PET-OMat-S (machine-learned potential) run on orthorhombic ordered NiGe0.5Si0.5 (space group Pmc2_1, No. 26) finished: mean atomic volume = 12.9 Å³/atom
GGA-PBEsol run on triclinic ordered BaSi0.5Ge0.5Te3 (space group P-1, No. 2), 100% unlike-species pairs, P-1 ordering finished: mean atomic volume = 35.6 Å³/atom